trigonal Cu2Sn (space group P-3m1) by PBEsol+D3 → formation energy 0.14 eV per atom
CsCl-type TiRh by MS2 → formation energy -0.73 eV per atom [measured: TiRh (phase not stated): formation enthalpy = -143 kJ/mol (calorimetry at 1400 K, high-temperature mixing calorimetry)]
tetragonal Mg8Ir2MnCu (space group P422) by SevenNet-0 (machine-learned potential) (remark: not the ground state) → formation energy -0.18 eV per atom
monoclinic Ba2CaPb3S6 (space group C2/m) by r²SCAN+rVV10+SOC → formation energy -1.53 eV per atom